{"formula": "ordered Hf₀.₂₅Ti₀.₇₅S₂", "sg": "R-3m", "xc": "HSE06", "remark": "doubtful: it includes the strain energy of another functional's geometry", "energy of mixing from TiS2 and HfS2 in the Fd-3m structure [meV/atom]": 6.293}